Computed values

reaction LaCl₂⁺(g) → LaCl⁺(g) + Cl(g)
functional: ωB97M-V//ωB97X-D3(BJ)
remark: not checked against measurements
reaction energy for dissociation at 0 K: 4.95 eV

amorphous In-Ga oxide (In:Ga = 1:5), Ga atom (bonded to 4 O; 3.80 Å from the defect) at an O vacancy holding one H (charge +1; as H on metal; the missing O was bonded to 3 Ga; nearest metals Ga at 1.9 Å, Ga at 2.1 Å, Ga at 2.3 Å, In at 3.0 Å and Ga at 3.4 Å)
functional: HSE06 on r²SCAN geometries
remark: such values missed their lab check; a learned potential made the glass
⁷¹Ga C_Q: -23.1 MHz

t-ZrO₂ (100) slab in vacuum (P42/nmc, 3 cation layers), orientation given in the axes of a 3.6 × 3.6 × 5.2 Å cell, both faces clean
functional: r²SCAN+rVV10
remark: not checked against measurements
relative energy of the parent bulk polymorph, referenced to bulk monoclinic P21/c: 60.9 meV per cation

Al₃Sc in Pm3̄m, freestanding 0.61-nm-thick (100)-oriented thin film, 3 atomic planes, Al termination on each side, ordered N adsorption on the top surface at 6 atoms nm⁻²
functional: PBEsol on rescaled r²SCAN geometries
density of states at the Fermi energy per conductor atom: 0.396 states/(eV atom)

bare (100) face of TiN, reaction Mo(MeCp)(CO)2(NO) → O* + C8H7MoNO2* (Mo(MeCp)(CO)2(NO) = dicarbonyl(methylcyclopentadienyl)(nitrosyl)molybdenum) at a full inhibitor layer of acetic acid (bound by AcOH → C2H3O2* + ½ H2; 5.6 per nm²), less one molecule per cell,, 1.78 nm² supercell
functional: optB88-vdW//r²SCAN+rVV10
remark: not checked against measurements; its electronic state is in doubt
activation energy E_a referenced to the adsorbed state: 0.48 eV
ΔE, separated reactants → adsorbed products: -2.56 eV

InGaZnO₄ in the amorphous phase, Zn atom (bonded to 4 O; 3.24 Å from the defect) at interstitial H (charge -1; as a hydroxyl; nearest metals Zn at 2.4 Å, Zn at 2.4 Å, Zn at 2.5 Å, In at 2.7 Å and Ga at 2.8 Å)
functional: DFT-r2SCAN
remark: such values missed their lab check; a learned potential made the glass; metals trap two of the electrons, and in HSE06 such forms are almost never as stable as charge +1; includes a lasting rearrangement of the glass
⁶⁷Zn quadrupole coupling constant (C_Q): 27.7 MHz
quadrupole asymmetry parameter η: 0.71

C–C scission step star-C4* → CCC* + C* on the Ir (211) facet, star-C4: three bare carbon atoms around a fourth
functional: harmonic transition-state theory on RPBE//rev-vdW-DF2
remark: the surface itself rearranges
200 °C forward rate constant, log10(k/s⁻¹): 4.5
300 °C forward rate constant, log10(k/s⁻¹): 6.1
400 °C forward rate constant, log10(k/s⁻¹): 7.3

gas-phase dissociative ionization e⁻ + SH(NEt2) → SH⁺ + NEt2 + 2 e⁻
functional: ωB97M-V//ωB97X-D3(BJ)
remark: not checked against measurements
thermochemical threshold at 0 K: 12.89 eV

Si(001)-(2×1):H surface with SB steps of the rebonded type, bare only at the reaction site, reaction SiCl4(g) → SiCl3* + Cl* (dissociative adsorption) at the two atoms of the upper terrace's last dimer (bare Si and bare Si), 4.73 nm² surface cell
functional: r²SCAN+rVV10
remark: not checked against measurements
binding energy before reaction (negative if bound): -0.38 eV
energy of reaction, from isolated reactants to product: -2.45 eV

AlB2-type TiB₂ in P6/mmm, r2SCAN-relaxed structure
functional: r²SCAN + Boltzmann transport with a constant mean free path
remark: not checked against measurements
orbital MR (B ⊥ I, Bλ = 100 T nm, three-axis average): 2.8 %
orbital MR (B ⊥ I, Bλ = 1000 T nm, three-axis average): 100 %
longitudinal orbital MR (three-axis average, field × mean free path = 100 T nm): 2.1 %
longitudinal orbital MR (three-axis average, field × mean free path = 1000 T nm): 50 %

Ru(0001) (clean surface), reaction Ru(dmpd)2 → C14H21Ru* + H* (by C-H scission; Ru(dmpd)2 = bis(2,4-dimethylpentadienyl)ruthenium) at a full inhibitor layer of acetic acid (bound by AcOH → C2H3O2* + ½ H2; 7.6 per nm²), less one molecule per cell,, 1.57 nm² supercell
functional: rev-vdW-DF2//r²SCAN+rVV10
remark: not checked against measurements
E_TS relative to the separated reactants: 1.77 eV
activation energy E_a referenced to the adsorbed state: 2.26 eV
change in transition-state energy due to the inhibitor (inhibited − uninhibited, most favorable site on each): 4.72 eV

Cu₂O(100) model of the Cu native oxide, with 5.6 bridging OH sites per nm², reaction OH* + BuSH → SBu* + H2O (BuSH = butanethiol), surface cell area 1.43 nm², p = 10 Pa
functional: transition-state theory on r²SCAN+rVV10
remark: this method missed its lab check on sticking probabilities
log10 of the net rate per site in s⁻¹ at 150 °C, ignoring competing reactions: 1.9
log10 of the net rate per site in s⁻¹ at 250 °C, ignoring competing reactions: 1.4
log10 of the net rate per site in s⁻¹ at 350 °C, ignoring competing reactions: 1.1
log10 of the net rate per site in s⁻¹ at 450 °C, ignoring competing reactions: 0.9

single Co atom on freestanding graphene with a V3 defect
functional: r²SCAN+rVV10
remark: this method missed its lab check
binding energy at the global-minimum site with respect to the free atom, positive if bound: 6.34 eV
E_TS (through-sheet penetration, free atom = 0): -6.33 eV
energy change on moving one Co atom from the bulk to its most stable site: -1.45 eV
transition-state energy for passing through the sheet, relative to bulk Co: -1.44 eV
energy at the most stable site relative to an adatom on the pristine sheet: -5.52 eV
relative energy of the pass-through transition state (zero: adatom on pristine sheet): -5.51 eV

wurtzite ZnO in P63mc, interstitial N, charge +1, spin 1, about Cs symmetry, nucleus: Zn with 4 O at 1.91 to 2.11 Å, 2.81 Å from the atom with the most spin
functional: DD-PBE0 on HSE06 geometries
remark: the isotropic part lacks core polarization
⁶⁷Zn Fermi contact parameter a: 2.93 MHz
⁶⁷Zn anisotropic hyperfine constant b (A∥ = a + 2b): 1.07 MHz

Mg–Ba pair (neutral atoms, isolated), ΔE = E_pair − ΣE_atom, lowest electronic state identified
functional: scalar-relativistic CCSD(T)
remark: not checked against measurements
E_int at R = 1.2 Å: 66.49 eV
E_int at R = 1.3 Å: 48.79 eV
E_int at R = 1.4 Å: 35.69 eV
E_int at R = 1.5 Å: 26.08 eV
E_int at R = 1.6 Å: 19.15 eV
E_int at R = 1.8 Å: 10.68 eV

excess Al atom in non-crystalline ZnSnO₃, charge state +3, averaged over cells
functional: DD-PBE0 on r²SCAN geometries
remark: not checked against measurements; a learned potential made the glass
migration barrier over 10 Å from the lowest-energy site: 2.64 eV